Simulation summary

Sr4CoNbO8 [Cmmm] was studied in PET-MAD corrected by r2SCAN+U, by classical dynamics (remark: an upper limit), where its log10 of O's tracer diffusion coefficient (or its upper limit) at 1200 K with 2% of its sites empty, in dynamics under a potential corrected by DFT equals -8.43 cm²/s and its log ionic conductivity of O (or its upper limit) at 1200 K with 2% of its sites empty equals -3.04 log₁₀ of S/cm.

tetragonal ZrBa3O5 [P4/mmm] (element: O, temperature: 1200, vacancies: 2) was studied in PET-MAD corrected by r2SCAN, by classical dynamics (remark: an upper limit), where its log10 of O's tracer diffusion coefficient (or its upper limit) at 1200 K with 2% of its sites empty, in dynamics under a potential corrected by DFT equals -7.53 cm²/s and its log ionic conductivity of O (or its upper limit) at 1200 K with 2% of its sites empty equals -2.18 log₁₀ of S/cm.

monoclinic Ni3Ca2O8 [C2/m] was studied in PET-MAD corrected by r2SCAN+U, by classical dynamics (remark: an upper limit), where its log10 of O's tracer diffusion coefficient (or its upper limit) at 1200 K with 2% of its sites empty, in dynamics under a potential corrected by DFT equals -8.00 cm²/s and its log ionic conductivity of O (or its upper limit) at 1200 K with 2% of its sites empty equals -2.41 log₁₀ of S/cm.

Within PET-MAD corrected by r2SCAN, by classical dynamics, monoclinic Pb3GeO5 [P21] (remark: an upper limit) is found to have a log10 of O's tracer diffusion coefficient (or its upper limit) at 1200 K with 2% of its sites empty, in dynamics under a potential corrected by DFT of -6.33 cm²/s and a log ionic conductivity of O (or its upper limit) at 1200 K with 2% of its sites empty of -1.06 log₁₀ of S/cm.

rhombohedral MgBi2GeO6 [R3] (element: O, temperature: 1200, vacancies: 2) was studied in PET-MAD corrected by r2SCAN, by classical dynamics, where its log10 of O's tracer diffusion coefficient (or its upper limit) at 1200 K with 2% of its sites empty, in dynamics under a potential corrected by DFT equals -5.94 cm²/s, its log ionic conductivity of O (or its upper limit) at 1200 K with 2% of its sites empty equals -0.30 log₁₀ of S/cm and its activation energy of O's diffusion with 2% of its sites empty, in dynamics under a potential corrected by DFT equals 0.36 eV.

rhombohedral perovskite CoLaO3 (element: O, temperature: 1200, vacancies: 2) was studied in PET-MAD corrected by r2SCAN, by classical dynamics (remark: an upper limit), where its log10 of O's tracer diffusion coefficient (or its upper limit) at 1200 K with 2% of its sites empty, in dynamics under a potential corrected by DFT equals -8.44 cm²/s and its log10 of O's ionic conductivity (or its upper limit) at 1200 K with 2% of its sites empty, in dynamics under a potential corrected by DFT equals -2.93 S/cm.

triclinic PbBiO5P [P-1] was studied in PET-MAD corrected by r2SCAN, by classical dynamics (remark: an upper limit), where its log10 of O's tracer diffusion coefficient (or its upper limit) at 1200 K with 2% of its sites empty, in dynamics under a potential corrected by DFT equals -8.41 cm²/s and its log ionic conductivity of O (or its upper limit) at 1200 K with 2% of its sites empty equals -3.04 log₁₀ of S/cm.

rhombohedral UCaO4 (element: O, temperature: 1200, vacancies: 2) was studied in PET-OMat corrected by r2SCAN, by classical dynamics, where its log10 of O's tracer diffusion coefficient (or its upper limit) at 1200 K with 2% of its sites empty, in dynamics under a potential corrected by DFT equals -5.96 cm²/s and its log ionic conductivity of O (or its upper limit) at 1200 K with 2% of its sites empty equals -0.07 log₁₀ of S/cm.

Within PET-MAD corrected by r2SCAN, by classical dynamics, orthorhombic MgAc2O4 [Cmce] (element: O, temperature: 1200, vacancies: 2) (remark: an upper limit) is found to have a log10 of O's tracer diffusion coefficient (or its upper limit) at 1200 K with 2% of its sites empty, in dynamics under a potential corrected by DFT of -7.50 cm²/s and a log ionic conductivity of O (or its upper limit) at 1200 K with 2% of its sites empty of -2.08 log₁₀ of S/cm.